Crystal	Functional	Remark	Bond cleavage energy at 0 K [eV]
the gas-phase dissociation HOCl → OH + Cl	PBE0-D3(BJ)//ωB97X-D3(BJ)	not checked against measurements	2.31